formula	space group	system	functional	remark	result
NH2/H-terminated Si(100)-(2×1) (one of each per dimer, all NH2 on the same side of the dimer row)	-	gain peak (mostly the antisymmetric N-H stretch of NH2 bonded to Si) in the infrared difference spectrum (after less before, reacting groups only, field normal to the surface, 20 cm-1 line width) of the step N-H* + SiMe3(NMe2) → N-SiMe3* + HNMe2, 1.2 nm² surface cell	r2SCAN+rVV10	the product may have lower forms	harmonic vibrational wavenumber ν̃ 3549 cm^-1
surface pair a-Si3N4 (NH2 at 4.3 nm⁻², NH at 4.3 nm⁻²) versus a-SiO2 (OH at 4.1 nm⁻²)	-	initial uptake of MoCl5 after the inhibitor trimethoxy(propyl)silane (100 Pa; a full layer wherever it stays), 10 Pa precursor partial pressure	transition-state theory on optB88-vdW//r2SCAN+rVV10 (no better than guessing on published processes)	r2SCAN+rVV10 missed its lab check on sticking probabilities; first steps on ideal surfaces, not a film's selectivity; one patch of a glass that a learned potential made; the slab has a lower form; this approach missed its lab check on selectivity; uptake on Si3N4 may be too high; uptake on SiO2 may be too low	decadic logarithm of the uptake rate ratio r(Si3N4)/r(SiO2) at 250 °C 21.3; decadic logarithm of the uptake rate ratio r(Si3N4)/r(SiO2) at 400 °C 17.5; decadic logarithm of the uptake rate ratio r(Si3N4)/r(SiO2) at 550 °C 0.5
amorphous In-Ga-Zn oxide (In:Ga:Zn = 2:2:1)	-	O atom (bonded to 4 In at 2.11 to 2.39 Å), defect-free, quenched sample 3	HSE06 on r2SCAN geometries	such values missed their lab check; a learned potential made the glass	NQCC C_Q for ¹⁷O -2.25 MHz
inward hopping of H at the Cu (111) facet	-	the most weakly bound atom of an adsorbed layer of 9.9 H atoms/nm² (5 per cell), with the others left on the surface, from its most stable site on the surface to that up to 2.15 Å deep, no tunneling	rev-vdW-DF2 + harmonic transition-state theory	not checked against measurements; the saddle leads to a state with another adatom moved	log₁₀(k/s⁻¹) at 200 °C 4.3; log₁₀(k/s⁻¹) at 300 °C 5.8; log₁₀(k/s⁻¹) at 400 °C 6.9
free pair of neutral nitrogen and sodium atoms	-	lowest potential curve found, separated-atom asymptote set to zero	scalar-relativistic PBE0	not checked against measurements	E_int at R = 0.7 Å 72.48 eV; E_int at R = 0.8 Å 44.76 eV; E_int at R = 0.9 Å 29.16 eV; E_int at R = 1 Å 19.81 eV; E_int at R = 1.1 Å 13.78 eV; E_int at R = 1.2 Å 9.656 eV
zinc-blende GeSi	F-43m	Re on Si's site	hybrid DFT (HSE06)	spin-orbit coupling matters here, and is left out; less sure for a partly filled d or f shell; a charge may not be stable	E(0/+1) - E_VBM 0.06 eV; E_CBM - E(0/+1) 1.03 eV
non-crystalline SiCN hydrogenated to 39 at.% H (cell formula Si36N22C28H54)	-	one CH4 molecule, energetically preferred site in one glass model, centered 2.88 Å from the nearest atom of the unperturbed network, closest approach H–H at 2.37 Å, guest at rest	r2SCAN+rVV10	the glass is a bond-switching model	molecular Bader charge -0.02 e; maximum bond length in the molecule 1.095 Å; maximum displacement magnitude among the glass matrix atoms 0.05 Å; energy cost of deforming the glass 0.00 eV
monoclinic (P21/c) Hf0.5Zr0.5O2 with Al on 6.25% of the cation sites, Gd on 6.25% of the cation sites and compensating vacancies on 3.12% of the O sites	-	stress-free, one quasi-random Hf14Zr14Al2Gd2O62 cell	hybrid DFT (HSE06)	not checked against measurements; a more distorted form of the stress-free monoclinic phase is lower	mean electronic dielectric constant 4.25
CuAl2	I4/mcm	F trapped at a vacancy of Al, F next to 2 Al, including the vacancy's formation, F taken from HF with release of H2, removed Al referred to the pure element	PBEsol on rescaled r2SCAN geometries	not checked against measurements	heat of solution without zero-point correction 0.82 eV; dissolution energy with r2SCAN zero-point correction 0.76 eV
gas-phase reaction GeH3(nPr) → GeH2 + C3H8	-	-	CCSD(T)//PBE0-D3(BJ)	the same calculation in ωB97M-V missed its lab check	ΔH‡_298K for a single step 240.0 kJ mol⁻¹
added Pb atom in a-Si3N4	-	averaged over cells with only the lowest-energy site of each counted	DFT (r2SCAN)	not checked against measurements; a learned potential made the glass; the guest binds to a flaw of the glass in some cells	E(0/+2) - E_VBM 1.22 eV
L12 ScIr3	Pm-3m	-	PBEsol + Boltzmann transport	the same calculation in r2SCAN missed its lab check; the mean free path is too short for Boltzmann transport to be reliable	phonon-limited electrical resistivity at 295 K 18.4 micro-ohm cm; phonon-limited electrical resistivity at 373 K 23.2 micro-ohm cm; phonon-limited electrical resistivity at 673 K 40.3 micro-ohm cm
the gas-phase dissociative ionization e⁻ + Ca(O2CH) → Ca⁺ + O2CH + 2 e⁻	-	-	PBE0-D3(BJ)//ωB97X-D3(BJ)	not checked against measurements	Eth (thermochemical, 0 K) 10.68 eV
tBuOH adsorbed on bare Ge(100), with buckled dimers (p(2×2))	-	not dissociated, surface concentration 0.78E14 cm-2	r2SCAN+rVV10	this method missed its lab check	adsorbate binding energy Eb (more negative = stronger binding) -1.01 eV
gaseous SiHBrI2	-	name: bromodiiodosilane	r2SCAN-D4//ωB97X-D3(BJ)	this method's mean absolute error is over its lab check's limit	vertical ionization energy 9.22 eV
atomic chlorine on the Si-terminated (011) face of RhSi with the MnP structure (lattice axes b < a < c)	-	supercell area of 1.58 nm²	optB88-vdW//rev-vdW-DF2	not checked against measurements	mean formation energy per adsorbate at 0.6 per nm², against Cl2(g) -2.27 eV; mean formation energy per adsorbate at 2.5 per nm², against Cl2(g) -2.25 eV; mean formation energy per adsorbate at 3.8 per nm², against Cl2(g) -2.22 eV; mean formation energy per adsorbate at 5.1 per nm², against Cl2(g) -2.21 eV; mean formation energy per adsorbate at 6.3 per nm², against Cl2(g) -2.06 eV; mean formation energy per adsorbate at 7.6 per nm², against Cl2(g) -1.98 eV